DFT results

Task: estimate the GGA-PBE result for Mn2IrPd (space group P4/mmm).
Answer: largest atomic moment 3.60 μB, magnetisation 0.00 T, size of the spin polarisation at Fermi level 0.0 % and lead of parallel spins over the best other order -129 meV per magnetic atom

Task: estimate the r2SCAN+U result for Cs3MnO4 (space group P21/m) (remark: the magnetic order is undecided).
Answer: largest atomic moment 1.55 μB, magnetisation 0.00 T and lead of parallel spins over the best other order 0.0 meV per magnetic atom

Task: estimate the r2SCAN+rVV10 result for NH₄VHCl₂ (space group No. 63).
Answer: largest atomic moment 1.80 μB, magnetisation 0.00 T and lead of parallel spins over the best other order -266.8 meV per magnetic atom

Task: estimate the r2SCAN+rVV10 result for K2CuO2 (space group Cmmm).
Answer: largest atomic moment 0.59 μB, magnetisation 0.00 T and lead of parallel spins over the best other order -10 meV per magnetic atom

Task: estimate the r2SCAN+U result for Sr₂MnAlO₅ (space group No. 46).
Answer: largest atomic moment 3.28 μB, magnetisation 0.00 T and lead of parallel spins over the best other order -8.8 meV per magnetic atom

Q: What does r2SCAN+rVV10 give for PbO-type iron selenide?
A: The largest atomic moment is 3.05 μB, the magnetisation is 0.00 T and the lead of parallel spins over the best other order is -355 meV per magnetic atom.

Task: estimate the r²SCAN result for LiMnSe₂ (space group No. 122).
Answer: largest atomic moment 3.84 μB, magnetisation 0.49 T, size of the spin polarisation at Fermi level 100 % and lead of parallel spins over the best other order 38 meV per magnetic atom

Q: What does r²SCAN give for Co₉P (space group No. 63)?
A: The largest atomic moment is 2.02 μB, the magnetisation is 1.61 T, the size of the spin polarisation at Fermi level is 58 % and the lead of parallel spins over the best other order is 108.7 meV per magnetic atom.

Q: What does r²SCAN give for LaVO₂N (space group No. 33)?
A: The largest atomic moment is 0.71 μB, the magnetisation is 0.00 T and the lead of parallel spins over the best other order is -31.4 meV per magnetic atom.

Task: estimate the r2SCAN+U result for Pb₂TiVO₆ (space group No. 99).
Answer: largest atomic moment 0.71 μB, magnetisation 0.00 T and lead of parallel spins over the best other order -23 meV per magnetic atom

Q: What does r²SCAN give for B2 MnNi (space group No. 221)?
A: The largest atomic moment is 3.78 μB, the magnetisation is 2.25 T, the size of the spin polarisation at Fermi level is 39 % and the lead of parallel spins over the best other order is 17 meV per magnetic atom.

Task: estimate the r2SCAN+U result for Cs₂K₂V₃F₁₀ (space group No. 12).
Answer: largest atomic moment 2.20 μB, magnetisation 0.00 T and lead of parallel spins over the best other order -87 meV per magnetic atom